formula & symmetry & method & result \\
\hline
KIrSe2 & R3m & PBEsol & elastic constant C13 35.21 GPa; elastic constant C33 75.22 GPa; elastic constant C44 24.82 GPa; isotropic Poisson ratio (VRH) 0.279; v_L (polycrystal) 3.837 km s⁻¹; transverse elastic wave velocity in the polycrystal 2.123 km s⁻¹ \\
rhombohedral Cs3AsS3 & R3m & PBEsol & elastic constant C13 12.62 GPa; elastic constant C33 43.80 GPa; elastic constant C44 7.68 GPa; isotropic Poisson ratio (VRH) 0.298; v_L (polycrystal) 2.352 km s⁻¹; transverse elastic wave velocity in the polycrystal 1.262 km s⁻¹ \\
rhombohedral CsZnSb & R3m & PBEsol & elastic constant C13 3.52 GPa; elastic constant C33 40.82 GPa; elastic constant C44 1.26 GPa; isotropic Poisson ratio (VRH) 0.339 \\
trigonal ScGa3Al4N8 & P3m1 & PBEsol & elastic constant C13 104.6 GPa; elastic constant C33 343.5 GPa; elastic constant C44 67.93 GPa; isotropic Poisson ratio (VRH) 0.291; v_L (polycrystal) 8.393 km s⁻¹; transverse elastic wave velocity in the polycrystal 4.558 km s⁻¹ \\
tetragonal AgCuAl & I4mm & PBEsol & elastic constant C13 109.9 GPa; elastic constant C33 172.9 GPa; elastic constant C44 81.83 GPa; isotropic Poisson ratio (VRH) 0.387 \\
tetragonal AuCu2VSe4 & P-42m & PBEsol & elastic constant C13 21.56 GPa; elastic constant C33 80.81 GPa; elastic constant C44 15.96 GPa; isotropic Poisson ratio (VRH) 0.279; v_L (polycrystal) 3.242 km s⁻¹; transverse elastic wave velocity in the polycrystal 1.794 km s⁻¹ \\
CsMg2Cd2As3 & P4mm & PBEsol & elastic constant C13 13.96 GPa; elastic constant C33 38.21 GPa; elastic constant C44 11.92 GPa; isotropic Poisson ratio (VRH) 0.246; v_L (polycrystal) 3.303 km s⁻¹; transverse elastic wave velocity in the polycrystal 1.916 km s⁻¹ \\
tetragonal ZrIr2Pd & P4/mmm & HSE12s & elastic constant C13 195.4 GPa; elastic constant C33 407.5 GPa; elastic constant C44 182.2 GPa; isotropic Poisson ratio (VRH) 0.262; v_L (polycrystal) 5.431 km s⁻¹; transverse elastic wave velocity in the polycrystal 3.083 km s⁻¹ \\
tetragonal HfZr2Cu & P4/mmm & HSE06 & elastic constant C13 78.73 GPa; elastic constant C33 156.1 GPa; elastic constant C44 64.89 GPa; isotropic Poisson ratio (VRH) 0.279; v_L (polycrystal) 4.537 km s⁻¹; transverse elastic wave velocity in the polycrystal 2.514 km s⁻¹ \\
rhombohedral Sc2SnN & R-3m & PBEsol & elastic constant C13 55.27 GPa; elastic constant C33 226.0 GPa; elastic constant C44 62.76 GPa; free-carrier plasma energy averaged over all directions 4.067 eV; direction-averaged ρλ 18.59 10⁻¹⁶ Ω m²; in-plane ρλ product 13.85 10⁻¹⁶ Ω m² \\
tetragonal CaHfAu2 & P4/mmm & PBEsol & elastic constant C13 67.33 GPa; elastic constant C33 143.6 GPa; elastic constant C44 35.72 GPa; free-carrier plasma energy averaged over all directions 4.579 eV; ω_p (basal plane) 5.237 eV; intraband plasma frequency ω_p (E ∥ c) 2.840 eV \\
tetragonal Ta3Mn & P4/mmm & PBEsol & elastic constant C13 166.1 GPa; elastic constant C33 337.9 GPa; elastic constant C44 55.79 GPa; isotropic Poisson ratio (VRH) 0.370; v_L (polycrystal) 4.431 km s⁻¹; transverse elastic wave velocity in the polycrystal 2.015 km s⁻¹ \\
Na2SrPbI6 & R3 & PBEsol+D3 & elastic constant C13 17.02 GPa; elastic constant C33 23.83 GPa; elastic constant C44 6.86 GPa; isotropic Poisson ratio (VRH) 0.391; v_L (polycrystal) 2.269 km s⁻¹; transverse elastic wave velocity in the polycrystal 0.961 km s⁻¹ \\
Sc2ZnGa & P4/mmm & PBEsol & elastic constant C13 71.61 GPa; elastic constant C33 113.5 GPa; elastic constant C44 81.77 GPa; free-carrier plasma energy averaged over all directions 3.730 eV; ω_p (basal plane) 3.713 eV; intraband plasma frequency ω_p (E ∥ c) 3.763 eV \\
tetragonal WIr2In & P4/mmm & HSE06 & elastic constant C13 170.3 GPa; elastic constant C33 384.3 GPa; elastic constant C44 109.3 GPa; isotropic Poisson ratio (VRH) 0.292; v_L (polycrystal) 4.832 km s⁻¹; transverse elastic wave velocity in the polycrystal 2.619 km s⁻¹ \\
tetragonal Ca2ZnY & P4mm & PBEsol & elastic constant C13 19.95 GPa; elastic constant C33 47.32 GPa; elastic constant C44 18.71 GPa; free-carrier plasma energy averaged over all directions 2.373 eV; ω_p (basal plane) 2.371 eV; intraband plasma frequency ω_p (E ∥ c) 2.378 eV \\